HSEsol run on ClOTi, two-dimensional crystal finished: calculated E_gap = 0.00 eV